First-principles data

r2SCAN+U predicts that the (010) face of strontium iron gallium oxide (Sr3FeGaO6) [No. 63] has a surface energy γ of 0.75 J m⁻². r2SCANh gives beryllium aluminum tantalum oxide (BeAl7Ta16O48) [No. 65] a formation energy from the elements of -3.07 eV atom⁻¹. r2SCAN+U predicts that ZnMnO3 [R-3] has a magnetization M of 0.60 Bohr magnetons per atom. r2SCAN+rVV10 predicts that the (001) face of As4C12F31IN12 [No. 1] has a surface energy γ of 0.06 J m⁻².